When flake-C13 adsorbed on Ru(10-15) (flake-C13: three fused rings of six bare carbon atoms, around one that they share) is calculated with rev-vdW-DF2 (remark: this method missed its lab check), the formation energy referenced to gas-phase CH$_{4}$ and H$_{2}$ is 18.26 eV.
We ran rev-vdW-DF2 on Ti(N(CH3)2)3Cp adsorbed on Si-terminated C49-TiSi2(021) (axes a < c < b) (remark: this method missed its lab check) and found that its formation energy referenced to the free CpTi(N(CH$_{3}$)$_{2}$)3 molecule is -1.23 eV and its energy of formation from Ti(s), CH$_{4}$(g), NH$_{3}$(g) and H$_{2}$(g) is 8.14 eV.